Calculated properties

Compound; System; Functional; Remark; Result
structurally distorted (100)-oriented cubic TaN with a bare surface; Ta atom (bonded to 5 Cl, and to N and 2 Ta of the surface) of intact adsorbed TaCl5, θ = 0.65 nm⁻²; PBEsol ΔSCF on r2SCAN+rVV10 geometries; "its lab check passed, but had no case like this; the thin slab distorts; the surface is metastable, as it has a lower form; the slab is probably too thin, so it may be 0.4 eV off; less sure for a transition metal in a compound"; ΔEB(Ta 4f7/2) relative to the substrate line -0.31 eV
non-crystalline Ta2O5 carrying 4.7 OH per nm² of surface; "surface Ta atom (bonded to 5 O, and to N of the adsorbate; 3.7 Å below the adsorbate-free surface's top heavy atom) beside intact adsorbed pyridine, θ = 0.79 nm⁻²"; HSE06 ΔSCF on r2SCAN+rVV10 geometries; "its lab check passed, but had no case like this; one small patch, and a learned potential made the glass; the surface is metastable, as it has a lower form; less sure for a transition metal in a compound"; ΔEB(Ta 4f7/2) relative to the substrate line -0.31 eV
amorphous SiO2 with 4.1 OH per nm²; "Ta atom (in C6H18N3Ta; bonded to 3 N, and to 2 O of the surface) of the adsorbed product of the step O-H* + O-Ta(NMe2)4* → (O)2Ta(NMe2)3* + HNMe2 (earlier: Ta(NMe2)5 binds at O-H and loses NMe2 as HNMe2), coverage 0.69 per nm²"; PBEsol ΔSCF on r2SCAN+rVV10 geometries; "not checked against measurements; one small patch, and a learned potential made the glass; the surface is metastable, as it has a lower form; the product may have lower forms; less sure for a transition metal in a compound"; ΔBE of Ta 4f7/2 vs. 5-fold N-coordinated Ta in gas-phase Ta(N(CH3)2)5 1.13 eV
OH-terminated m-ZrO2(-111) (4.5 bridging OH nm⁻²); "Ta atom (in Cl4Ta; bonded to 4 Cl, and to 2 O of the surface) of the adsorbed product of the step O-H* + TaCl5 → O-TaCl4* + HCl, θ = 0.75 nm⁻²"; HSE06 ΔSCF on r2SCAN+rVV10 geometries; "not checked against measurements; the product may have lower forms; less sure for a transition metal in a compound"; tantalum 4f7/2 core-electron binding energy shift (ΔCEBE) from Ta bonded to 5 Cl in gaseous TaCl5 -2.81 eV
clean Si(100)-p(2×2) surface with asymmetric dimers; "Ta atom (in C12H29N3Ta; bonded to 3 N, and to Si of the surface) of reacted Ta(NtBu)(NEt2)3 (split into C12H29N3Ta (on Si) and C4H10N (on Si)), θ = 0.42 nm⁻²"; HSE06 ΔSCF on r2SCAN+rVV10 geometries; "not checked against measurements; other products may be lower; less sure, as electrons probably drifted into a level that the hole pulls down; less sure for a transition metal in a compound"; core-level Ta 4f7/2 binding-energy shift (relative to Ta bonded to 4 N in gaseous Ta(NtBu)(NEt2)3) 0.74 eV